DFT results

| compound | symmetry | functional | result |
|---|---|---|---|
| Ca2YPtO6 | P2_1/c, No. 14 | DFT-r2SCAN | net magnetic moment 0.10 μB/atom |
| CsRb2AuO2 | Pnma, No. 62 | r2SCAN+rVV10 | volume 25.3 Å³/atom |
| Cu3CrTe2S2 | Cmm2, No. 35 | DFT-r2SCAN | resistivity times mean free path along worst axis 76.5 ×10⁻¹⁶ Ω m² |
| AgNiF3 | Cmcm, No. 63 | r2SCAN+U | elastic constant (C11) 146 GPa; elastic constant (C12) 64.5 GPa; elastic constant (C13) 62.5 GPa; elastic constant (C22) 99.0 GPa; elastic constant (C23) 87.3 GPa; elastic constant (C33) 171 GPa |
| Co3OF5 | P2_1, No. 4 | r2SCAN+U | electrons per atom (filled shells, Co 3d) 7.0; band centre from the valence band top (filled shells, Co 3d) -2.98 eV; electrons per atom (filled shells, O 2p) 5.0; band centre from the valence band top (filled shells, O 2p) -2.75 eV; electrons per atom (filled shells, F 2p) 5.7; band centre from the valence band top (filled shells, F 2p) -4.46 eV |
| Zr4AsP3 | R-3m | DFT-r2SCAN | permittivity at 633 nm (ε1) -0.94; permittivity at 633 nm (ε2) 10 |
| RbMgVO4 | F-43m | DFT-r2SCAN | mean Bader basin volume (Rb) 30.2 Å³; mean Bader basin volume (Mg) 5.0 Å³; mean Bader basin volume (V) 7.7 Å³; mean Bader basin volume (O) 21.0 Å³ |
| FeCo4Ga5 | P4/mmm, No. 123 | DFT-r2SCAN | shear modulus 86.2 GPa; Young's modulus 220 GPa; Poisson ratio 0.27; density 8.93 g/cm³; hydrostatic bulk modulus 161 GPa; universal anisotropy index 0.42 |